First-principles data

r²SCAN predicts that Zr2Hf2S7Se [Cm, monoclinic] (at 8 GPa) has a volume of 20.8 Å³/atom. DFT-LDA gives Rb2VCl2Br4 [I4/mmm, tetragonal] (spins parallel) a density of states within about 0.4 eV of the Fermi level of 0.443 states/eV per atom, a spin polarisation near the Fermi level of 95.73 % and a largest spin moment on one atom of 0.912 μB. r²SCAN+D3(BJ) predicts that VCl3 [C2/m] has a net magnetic moment of 0.50 μB/atom. GGA-PBEsol gives B2 MnPd [Pm-3m, cubic] (-2.4% biaxial strain in the (001) plane) (remark: not the ground state; doubtful) an energy relative to the unstrained cell of -3.528 meV/atom. GGA-PBEsol predicts that Bi2S2Se [Pnnm] has a volume of 29.4 Å³/atom. SevenNet-l3i5 (machine-learned potential) gives Tl2PdF3Br [Amm2, orthorhombic] a lowest optical phonon at the zone centre (negative if imaginary) of 17.34 cm⁻¹. WC gives YNi2Ga [P6_3/mmc, hexagonal] a density of states within about 0.2 eV of the Fermi level of 0.565 states/eV per atom. MACE-MPA-0 (machine-learned potential) gives MnAl6Ga2 [P-62m, hexagonal] a shear modulus (Hill average) of 23.20 GPa, a Young's modulus (Hill average) of 63.34 GPa, an elastic constant C11 of 120.3 GPa, an elastic constant C12 of 73.26 GPa, an elastic constant C13 of 62.16 GPa and an elastic constant C33 of 86.00 GPa. GGA-PBEsol gives BaRuSbO6 [P312] a volume of 15.3 Å³/atom. RPA@r²SCAN predicts that MnBSi [P21/m] has a formation energy of -0.29 eV/atom. TPSSh predicts that C2Cl4N3Sb [Cmcm, orthorhombic] has a calculated band gap of 2.20 eV. HSE gives Rb2SnH5F [I4mm, tetragonal] (+0.75% uniaxial strain along [100]) a calculated band gap of 2.97 eV. r²SCAN predicts that 4H-GeC (-4.5% uniaxial strain along [0001], other dimensions held) has a hole mass (harmonic mean over directions) of 0.385 m_e, an energy relative to the unstrained cell of 38.41 meV/atom and a uniaxial stress, positive in tension of -23.78 GPa. r²SCAN gives Zr3Ti3Sn2Si [P-62m, hexagonal] a volume of 19.8 Å³/atom. r²SCAN gives Hf4WN4 [I4/m, tetragonal] a density of states within about 0.2 eV of the Fermi level of 0.154 states/eV per atom. rev-vdW-DF2 gives NbMnAl [P6_3/mmc, hexagonal] (no spin) (remark: doubtful: it includes the strain energy of another functional's geometry) an energy relative to the ferromagnetic start of 309.2 meV per Mn atom. r²SCAN predicts that Rh3Zn2In [P4/mmm, tetragonal] has a lattice constant a of 3.069 Å, a lattice constant c of 9.127 Å, a density of 10.71 g/cm³ and a mean distance to the nearest neighbour of 2.629 Å. r²SCAN predicts that Sc6Zn7 [R-3m, rhombohedral] has a bulk modulus of 79 GPa. r²SCAN predicts that U2Zr [P6/mmm, hexagonal] has a volume of 20.5 Å³/atom. DFT-LDA predicts that a 2D sheet of In2Si2P3Br3 (on the lattice of Al2Si2P3Br3) has a calculated smallest direct gap of 1.089 eV. rVV10 predicts that C4H10Se [P1, triclinic] (+1.5% biaxial strain in the (010) plane, other dimensions held) (remark: doubtful) has a mean electron effective mass of 0.92 m_e. SevenNet-l3i5 (machine-learned potential) predicts that Co3Ni5Sn4 [P3m1, trigonal] has a shear modulus (Hill average) of 13.03 GPa, a Young's modulus (Hill average) of 37.87 GPa, an elastic constant C11 of 190.8 GPa, an elastic constant C12 of 161.8 GPa, an elastic constant C13 of 75.74 GPa and an elastic constant C33 of 211.4 GPa. r²SCAN+D3(BJ) predicts that SOI2 [P2_1/m, monoclinic] has a shear modulus (Hill average) of 7.12 GPa, a Young's modulus (Hill average) of 17.13 GPa and a Poisson's ratio (Hill average) of 0.203. AM05 gives Pt4NiAg [P4/mmm] (spins ferromagnetic) a calculated band gap of 0.00 eV. vdW-DF2 predicts that Ni4CuAgIn6 [P2/m, monoclinic] (+0.8% uniaxial strain along [100]) has a density of states within about 0.4 eV of the Fermi level of 0.459 states/eV per atom. r²SCAN+D3(BJ) predicts that Mo2ReSSe5 [Cm, monoclinic] has a shortest distance from Se to its first shell of neighbours of 2.507 Å and a longest distance from Se to its first shell of neighbours of 2.544 Å. MACE-MPA-0 (machine-learned potential) predicts that Ge6SSeTe4 [P-3m1] has a shear modulus (Hill average) of 31.94 GPa, a Young's modulus (Hill average) of 79.90 GPa, an elastic constant C11 of 94.59 GPa, an elastic constant C12 of 27.47 GPa, an elastic constant C13 of 40.87 GPa and an elastic constant C33 of 73.92 GPa. r²SCAN0 predicts that Sr3Mg2Ag2As4 [P-3m1, trigonal] has a calculated band gap of 1.68 eV. optB88-vdW predicts that IrRh5Al8 [P2/m, monoclinic] has a density of states within about 0.4 eV of the Fermi level of 0.422 states/eV per atom. PBEsol+DMFT predicts that CoSn2 [I4/mcm] (-0.8% biaxial strain in the (100) plane) has a largest lasting moment of a d shell in the paramagnet of 0.171 μB, a largest instantaneous moment of a d shell of 1.388 μB and a mass enhancement of the quasiparticles of 1.346. PBEsol+D3(BJ) predicts that Hf2NbMo3 [R-3m] (+2% biaxial strain in the (0001) plane) has a density of states within about 0.2 eV of the Fermi level of 0.589 states/eV per atom, an energy relative to the unstrained cell of 14.29 meV/atom and a mean in-plane stress, positive in tension of 6.383 GPa. PBEsol+SOC gives BaZnO2 [P4/nmm, tetragonal] a calculated smallest direct gap of 2.593 eV.